Calculated properties

* a-InGaZnO$_{4}$ obtained at a quenching rate of 270 K ps⁻¹, Ga atom (bonded to 4 O; 2.55 Å from the defect) at interstitial H (charge -1; as a hydroxyl; nearest metals Zn at 2.4 Å, Ga at 2.4 Å, Ga at 2.5 Å, In at 2.7 Å and Zn at 2.7 Å): DFT-r2SCAN (remark: such values missed their lab check; a learned potential made the glass; the structure isn't a minimum in HSE06; it may ionize in a larger cell; metals trap two of the electrons, and in HSE06 such forms are almost never as stable as charge +1) quadrupole coupling C_Q of ⁷¹Ga 16.8 MHz, field-gradient asymmetry η 0.64